First-principles data

otherwise clean Si(001)-2×1, band of the bend of SiH bonded to Ge and two Si (2 modes per cell) at the reacting site before the step H* + H* → H2(g) (at the two atoms of one dimer (Si-H and Ge-H)), 2.4 nm² cell / rev-vdW-DF2 / intensity-weighted band centre (harmonic): 595 cm-1
HfO2 (space group Pca2_1), H interstitial, charge -1, C1 symmetry, local vibrational mode: the 3rd highest of 3 / HSE06 at r²SCAN's lattice / vibrational wavenumber in the harmonic approximation using a cell with 96 sites and a single k point: 1132 cm-1
alpha-cristobalite SiO2 (101) surface carrying 4.9 × 10¹⁴ single silanols/cm², band of the symmetric Hf-C stretch of CH bonded to two C and Hf (mixed with the skeletal bend at N bonded to two C and Hf; skeletal bend at HfH bonded to five C, N and O; 2 modes per cell) at the reacting site after the step O-Hf(C5H5)(NMe2)2* → O-HfH(C5H5)(NMe2)* + MeN=CH2 (earlier: HfCp(NMe2)3 binds at O-H and loses NMe2 as HNMe2), 1.6 nm² cell / r²SCAN+rVV10 (remark: such values missed their lab check in r2SCAN+rVV10; the product may have lower forms; less sure, as it couples to atoms that were held) / intensity-weighted band centre (harmonic): 308 cm-1 / harmonic frequency ω of the deuterated analog (D for H): 285 cm-1
β-Si3N4(0001) covered with NH2 (6.0 nm⁻²) and NH (6.0 nm⁻²), band of the bend of NH bonded to two Si (2 modes per cell) at the reacting site before the step N-H* + Si(nPr)Cl3 → N-Si(nPr)Cl2* + HCl, 1.5 nm² cell / rev-vdW-DF2 (remark: such values missed their lab check in r2SCAN+rVV10) / intensity-weighted band centre (harmonic): 1186 cm-1
hydrogen-terminated germanium (100)-(2×1) with one hydrogen atom at each end of every dimer, band of the Mo-Cl stretch of Cl bonded to Mo (mixed with the skeletal bend at Mo bonded to Cl, Ge and two O; one mode per cell) at the reacting site after the step Ge-H* + MoO2Cl2 → Ge-MoO2Cl* + HCl, 1.3 nm² cell / rev-vdW-DF2 (remark: the product may have lower forms) / harmonic vibrational wavenumber ν̃: 412 cm-1